DFT results

- m-hafnium(IV) oxide, N-Si pair (N_{i}–Si_{Hf}), charge +2, spin 1/2, about C1 symmetry: HSE06 total spin population on the Hf atoms 0.03 electrons, total spin population on the N atoms 0.59 electrons, total spin population on the O atoms 0.38 electrons, total spin population on the Si atoms 0.01 electrons
- monoclinic zirconium(IV) oxide (space group P2_1/c, No. 14), O-Hf pair (O_{i}–Hf_{Zr}), charge +1, spin 1/2, about C1 symmetry: r2SCAN on HSE06 geometries (remark: this charge is never the stable one) total spin population on the Hf atoms 0.00 electrons, total spin population on the O atoms 1.02 electrons, total spin population on the Zr atoms -0.02 electrons
- HfZrO4 (hafnium zirconate) (space group Pc, No. 7), vacancy-W pair (Vac_{Hf}–W_{Hf}), polar orthorhombic phase, Hf and Zr in alternate (001) planes, charge -1, spin 1/2, about C1 symmetry: DD-PBE0 on HSE06 geometries (remark: this charge is never the stable one) total spin population on the Hf atoms -0.01 electrons, total spin population on the O atoms 1.02 electrons, total spin population on the W atoms 0.00 electrons, total spin population on the Zr atoms -0.01 electrons
- A-type lanthanum sesquioxide, Zr-Hf pair (Zr_{La}–Hf_{La}), charge +1, spin 1/2, about Cs symmetry: DD-PBE0 on HSE06 geometries (remark: this charge is never the stable one) total spin population on the Hf atoms 0.01 electrons, total spin population on the La atoms 0.37 electrons, total spin population on the O atoms 0.45 electrons, total spin population on the Zr atoms 0.18 electrons